compound & space group & case & method & remark & result \\
\hline
Nb$_5$MoC$_3$N$_3$ & P3m1 & neutral $\mathrm{V_{N}}$ center (site 1 of 3), 48-atom cell & HSE06 & - & DOS within ~0.4 eV of E$_F$ 0.303 states/eV per atom \\
SrMg$_2$Pt & Cmcm & (001)-oriented surface, 16.2 Å film & PET-MAD-S 1.6 (machine-learned potential) & - & specific surface energy 0.72 J m⁻² \\
CoCl3 & C2/m & - & HISS & - & calculated band-gap energy 3.96 eV \\
Zr$_3$VTe$_8$ & R$\bar{3}$m & $\mathrm{Bi_{Te}}$ center (next to 1 V and 2 Zr), 1 in 16 & MACE-MPA-0 (machine-learned potential) & doubtful: it includes the strain energy of another functional's geometry & substitutional energy 1.30 eV \\
Ge4SSe2Te & Pm & - & OFR2 & doubtful: it includes the strain energy of another functional's geometry & formation energy -0.16 eV/atom \\
BaMgO$_2$ & P4/nmm & (100)-oriented surface, 11.8 Å film & OFR2 & - & calculated minimum direct band gap 3.084 eV \\
CaMnGe$_2$O$_7$ & C2 & neutral $\mathrm{Mn_{Ge}}$ center, 33-atom cell & HSE06 & - & mean radial displacement of the defect's first coordination shell (positive outward) -0.007 angstrom; maximum change in position of a host atom 0.261 angstrom \\
A15 Ti$_3$Pt & - & $\mathrm{In_{Ti}}$ center, 1 in 24 & BLYP & doubtful: it includes the strain energy of another functional's geometry & substitutional energy 0.82 eV \\
PdAgO$_2$ & C2/m & (100)-oriented surface, 5.7 Å film & MS0 & - & ionization potential 4.38 eV \\
Rb2ZnGe & Cmcm & - & N12 & - & calculated ε(lowest unoccupied) − ε(highest occupied) 0.132 eV \\
RuCs₂Cl₂Br₄ & I4/mmm, No. 139 & - & MS1 & - & maximum local spin moment 1.566 μ_B \\
ZrRuSb & F-43m & Pb substituting for Sb, 1 in 8 & r2SCAN+SOC & - & DOS within ~0.4 eV of E$_F$ 1.058 states/eV per atom \\
Cd$_5$HgSeTe$_5$ & P3m1 & neutral $\mathrm{V_{Cd}}$ center (site 5 of 5), 36-atom cell & HISS & doubtful & calculated widest band gap in the vicinity of the Fermi level 0.949 eV; total magnetization of the cell 0.500 μ_B; maximum local spin moment 0.070 μ_B \\
TiTa$_2$NbCo$_8$ & Pmm2 & neutral $\mathrm{Co_{Ta}}$ center (next to 12 Co, 2 Nb and 2 Ta), 24-atom cell & PBEsol & - & DOS within ~0.4 eV of E$_F$ 1.444 states/eV per atom; spin polarization near the Fermi level -17.12 %; total magnetization of the cell 6.832 μ_B; maximum local spin moment 0.973 μ_B \\
SiO$_2$ & C2/m & $\mathrm{Al_{Si}}$ center (site 2 of 3), 1 in 12 & HLE16 & - & total magnetization of the cell 1 μ_B; maximum local spin moment 0.205 μ_B \\
SrGe$_2$I$_3$Br$_3$ & Cm & - & r2SCAN+rVV10 & - & electron band mass 0.55 m₀ \\
Sr$_2$Ag$_2$ZrS$_5$ & C2/m & (010)-oriented surface, 3.9 Å film & LDA & - & calculated band-gap energy 2.68 eV \\
Si$_2$GeSn & P$\bar{3}$m1 & - & PBEsol & - & DOS within ~0.4 eV of E$_F$ 0.074 states/eV per atom \\
Rb$_2$Na$_2$ThO$_4$ & C2/m & $\mathrm{Ba_{Na}}$ center, 1 in 6 & r2SCAN+rVV10 & - & calculated widest band gap in the vicinity of the Fermi level 1.853 eV; calculated ε(lowest unoccupied) − ε(highest occupied) 0.000 eV \\
Ti$_6$Bi$_2$P & P$\bar{6}$2m & (10$\bar{1}$0)-oriented surface, 6.3 Å film & PBEsol+DMFT & - & calculated band-gap energy 0.00 eV \\
Nb3TeCl7 & - & neutral Cl vacancy (site 2 of 3) in a sheet, 33-atom cell & PBEsol & doubtful & ionization potential 4.65 eV \\
Fe$_6$Ga$_2$Al & C2/m & (100)-oriented surface, 5.9 Å film & HSE06 & - & total magnetic moment per atom 1.89 μB per atom \\
AuIn$_8$ & I4/mmm & (100)-oriented surface, 4.9 Å film & HSE06 & - & work function 4.19 eV \\
Rb$_2$K$_2$AuBr$_2$Cl & P2/m & - & LDA & - & bulk elastic modulus 22 GPa \\